DFT results

compound & symmetry & method & result \\
\hline
K2Pb2(SO4)3 & I213, cubic & DFT (r2SCAN) & density 4.25 g/cm³; energy above competing phases 41 meV/atom; cohesive energy 4.38 eV/atom \\
AgBi2O6 & P42/mnm, tetragonal & DFT-PBEsol & density 8.37 g/cm³; energy above competing phases 119 meV/atom; states at Fermi level 0.54 per eV per atom \\
BeWN2 & Pnnm, orthorhombic & DFT (r2SCAN) & density 10.30 g/cm³; energy above competing phases 11 meV/atom; cohesive energy 6.24 eV/atom \\
ThAu2AlSi & P4/nmm & DFT (r2SCAN) & density 11.51 g/cm³; cohesive energy 4.87 eV/atom; states at Fermi level 0.28 per eV per atom \\
Co8Ga7Ge5 & P1 & DFT (r2SCAN) & density 8.17 g/cm³; energy above competing phases 100 meV/atom; cohesive energy 3.91 eV/atom; states at Fermi level 0.24 per eV per atom \\
In2N & P63mc & r²SCAN+rVV10 & density 7.95 g/cm³; energy above competing phases 264 meV/atom; cohesive energy 3.20 eV/atom; states at Fermi level 0.20 per eV per atom \\
BaHfN2 & P4/nmm, tetragonal & DFT-PBEsol & density 8.15 g/cm³; energy above competing phases -98 meV/atom \\
CoSn2 (cobalt distannide) & I4/mcm, tetragonal & DFT (r2SCAN) & density 9.03 g/cm³; energy above competing phases 116 meV/atom; cohesive energy 3.60 eV/atom; states at Fermi level 0.29 per eV per atom \\